Computed values

tetragonal Sc₂RhAu in P4/mmm, no. 123; r2SCAN-L; average volume per atom 18.2 Å³/atom
tetragonal ordered In₀.₇₅Ga₀.₂₅Bi in P4̄m2, no. 115; HSE06; average volume per atom 36.8 Å³/atom
Cd2Hg4STe5 in P3m1, +1.5% uniaxial strain along [1-100]; Stillinger-Weber (force field); average volume per atom 32.3 Å³/atom
hexagonal Ti₆SeO₅ in P6̄2m, no. 189, -1% isotropic strain within the (101̄0) plane; r2SCAN+rVV10; average volume per atom 10.7 Å³/atom